Simulation summary

Crystal; Space group; System; Functional; Remark; Formation enthalpy [eV per atom]
Ga6Sb4AsP; Cm; -; AM05; doubtful: it includes the strain energy of another functional's geometry; -0.19
rhombohedral Ga₄P₂AsSb; R3m; -; PBE; doubtful: it includes the strain energy of another functional's geometry; -0.29
rhombohedral Sb₂SSeTe; R3m; 2D sheet, 1L; PET-MAD-S 1.6+D3(BJ) (machine-learned potential); -; -0.14
trigonal Cu₂InScO₄; P-3m1; -; r²SCAN+D3(BJ); -; -1.96